Simulation summary

monoclinic MgCu$_2$TiO$_4$ in C2/m, (100) biaxial strain, ε = +3% / PET-MAD-S 1.6 (machine-learned potential) / mean atomic volume 11.9 Å³ per atom
trigonal TaMoS$_3$Se in P3m1, (0001) biaxial strain, ε = +1% / PBE+D3(BJ) / mean atomic volume 18.9 Å³ per atom